{"compound": "Ta₆WMo", "space_group": "I4/mmm, no. 139", "system": "(100) surface, slab thickness = 6.9 Å", "method": "EAM (force field)", "surface energy per unit area [J/m²]": 2.1}